Simulation summary

FrMgAlF₆ [Imma, orthorhombic] / r2SCAN / formation energy: -3.7 eV per atom
Ca3Cu2Al9 [Immm] / r2SCAN / absorption cross section per unit volume of a small sphere in water from 400 to 700 nm: 12 μm²/μm³ / absorption cross section per unit volume of a small sphere in water from 700 to 1350 nm: 4.7 μm²/μm³
NiSO4 [P21/m] / r²SCAN+U+rVV10 / hole density-of-states effective mass: 5.0 m_0 / hole effective density of states (Nv) at room temperature: 2.8e+20 per cm³ / separation of the two highest valence bands in the VBM spin channel: 0.40 eV
NiIr [C2/m, monoclinic] / r2SCAN / C11: 560 GPa / C12: 168 GPa / C13: 167 GPa / C22: 514 GPa / C23: 228 GPa / C33: 476 GPa
rhombohedral chromium(III) chloride / r²SCAN+U+rVV10 / E_VBM − E_VBM(opposite spin): 0.56 eV / energy separation between the spin-up and spin-down conduction band minima: 0.93 eV
La₃FeInS₇ [P6₃, hexagonal] / r2SCAN / separation of the two highest valence bands in the VBM spin channel: 0.79 eV
RbZn(HSeO₃)₂Cl [P2/c, monoclinic] / r2SCAN / shear modulus: 12.8 GPa / modulus of elasticity: 33.3 GPa / negative ratio of transverse to axial strain: 0.30 / mass per unit volume: 3.55 g/cm³ / bulk modulus under hydrostatic loading: 24.2 GPa / AU: 1.9
Tl₂Ba(SeO₃)₂ [R-3m, rhombohedral] / r²SCAN+rVV10 shifted to the HSE06 gap / absorption threshold for vertical transitions at α = 1 μm⁻¹: 4.86 eV / computed excess of the optical onset over the energy gap: 0.21 eV / absorption threshold for vertical transitions at α = 10 μm⁻¹: 5.39 eV / direct absorption coefficient at 589 nm: 0.00 per μm / η_max of an ideal 0.5 μm thick solar cell (direct transitions only): 0.0 %
AsBr5Cl6 [P-1] / r²SCAN+rVV10 / mean atoms-in-molecules (AIM) basin volume for As: 9.8 Å³ / mean atoms-in-molecules (AIM) basin volume for Br: 31.3 Å³ / mean atoms-in-molecules (AIM) basin volume for Cl: 29.0 Å³
C₁₀H₄N₄S₄ [P2₁/c, monoclinic] / r²SCAN+rVV10 / formation energy: 0.1 eV per atom
Zn3GaAl [P63mc] / r2SCAN / absolute value of the nuclear quadrupole coupling constant of aluminum: 0.905 MHz / highest pure quadrupole resonance frequency of aluminum: 0.272 MHz
CaLa2InC [P4/mmm] / r2SCAN / n(La 5d) per atom summed over filled states: 2.1 / n(La 4f) per atom summed over filled states: 0.2 / band center ε_4f − EF of occupied La states: -0.83 eV / n(In 5s) per atom summed over filled states: 1.3 / band center ε_5s − EF of occupied In states: -4.77 eV / n(In 5p) per atom summed over filled states: 2.6
SrCa2Zn [Cmcm] / r2SCAN / net magnetic moment μ: 0.1 μ_B/atom
MgMn₂Te₄ [Fd-3m, cubic] / r²SCAN+rVV10 / plasma energy ħω_p: 2.00 eV / Fermi velocity vF (rms): 3.18 ×10⁵ m/s / electrical resistivity times electron MFP: 41.6 ×10⁻¹⁶ Ω m² / transport spin polarization Pt: 100 %
LaP2 [P21/c] / r2SCAN / C46: -1.1 GPa
La₂Mg₄NiRu [Amm2, orthorhombic] / r2SCAN / bare Drude plasma energy: 2.68 eV / minimum Drude plasma frequency over polarization directions: 2.39 eV / position of the lowest plasmon resonance: 11.90 eV / Q_LSP (−ε′/ε″) at 633 nm: 0.14 / αs (opaque sample): 40 % / T_vis of a 10 nm film: 22 %